First-principles data

When the (310) surface of Hg2In5Te2 (space group Cmce) is calculated with r2SCAN+rVV10, the surface energy is 0.46 J/m².

We ran r2SCAN on the (010) face of KCuZrSe3 (space group Cmcm, orthorhombic) and found that its surface energy is 0.30 J/m².

When the (001) face of CaLa2Sb2 (space group I4/mmm, tetragonal) is calculated with r2SCAN+rVV10, the surface energy is 0.80 J/m².

When the (111) surface of CsW2O6 (space group Fd-3m) is calculated with r2SCAN, the surface energy is 0.71 J/m².

When the (10-11) face of C14 ScFe2 (space group P63/mmc, hexagonal) is calculated with r2SCAN, the surface energy is 2.08 J/m².

When the (211) face of In5Bi3 (space group I4/mcm, tetragonal) is calculated with r2SCAN+rVV10, the surface energy is 0.50 J/m².

We ran r2SCAN on the (010) surface of K3PS4 (space group Pnma) and found that its surface energy is 0.24 J/m².

We ran r2SCAN on the (10-10) face of Hf2GaN (space group P63/mmc, hexagonal) and found that its surface energy is 1.67 J/m².

When the (201) face of α-SrCr2O4 is calculated with r2SCAN, the surface energy is 1.31 J/m².

When the (101) face of orthorhombic BiMnO3 is calculated with r2SCAN, the surface energy is 0.71 J/m².

We ran r2SCAN on the (331) surface of YZrFe4 (space group F-43m) and found that its surface energy is 2.04 J/m².

We ran r2SCAN on the (10-1) surface of Na3BiO4 (space group P2/c) and found that its surface energy is 0.61 J/m².